DFT results

IrY3 in #62, (031) face
functional: r²SCAN
E_vac − E_F: 3.2 eV

Bi2PdNiSr in #11, (103) face, nonmagnetic calculation
functional: r²SCAN
E_vac − E_F: 3.8 eV

Ir2Si3 in #167, (10-14) face
functional: r²SCAN
E_vac − E_F: 4.7 eV

Zn3PdSc4 in #123, (104) face
functional: r²SCAN
E_vac − E_F: 3.8 eV

Nb3O in #167, (10-10) face
functional: r²SCAN
E_vac − E_F: 3.5 eV

RuLa2N3 in #71, (110) face
functional: r²SCAN
E_vac − E_F: 3.3 eV

B20-type manganese monogermanide, (110) face
functional: r²SCAN
E_vac − E_F: 4.7 eV

GaMg in #88, (130) face
functional: r²SCAN
E_vac − E_F: 3.7 eV

Sn2Pd2Ce in #11, (103) face
functional: r²SCAN
E_vac − E_F: 4.0 eV

RhMgGe2 in #63, (111) face
functional: r²SCAN
E_vac − E_F: 4.2 eV

Ti3Si in P63/mmc, (30-31) surface
functional: r²SCAN
E_vac − E_F: 4.0 eV

NiFe3P2 in #26, (010) face
functional: r²SCAN
E_vac − E_F: 4.8 eV

Ir3Fe2 in #166, (0001) face
functional: r²SCAN
E_vac − E_F: 5.3 eV

L10 AuCu in #123, (101) face
functional: r²SCAN
E_vac − E_F: 5.0 eV

Th3Si2 in #127, (310) face
functional: r²SCAN
E_vac − E_F: 3.3 eV

SnAuNi in #62, (111) face, nonmagnetic calculation
functional: r²SCAN
E_vac − E_F: 4.6 eV

Mn4Lu3Ge4 in #71, (015) face
functional: r²SCAN
E_vac − E_F: 3.8 eV

Al3FeSc4 in #123, (103) face
functional: r²SCAN
E_vac − E_F: 3.8 eV

NiFe3Si in #198, (110) face
functional: r²SCAN
E_vac − E_F: 4.6 eV

WSi in #198, (100) face
functional: r²SCAN
E_vac − E_F: 4.3 eV

BiAcSe in #139, (001) face
functional: r2SCAN+rVV10
E_vac − E_F: 4.5 eV

HfRuP in P-62m, (20-21) surface
functional: r²SCAN
E_vac − E_F: 4.0 eV

Ga5Co2Nd in #71, (010) face, nonmagnetic calculation
functional: r²SCAN
E_vac − E_F: 4.1 eV

Cu3Ta in #225, (331) face
functional: r²SCAN
E_vac − E_F: 4.8 eV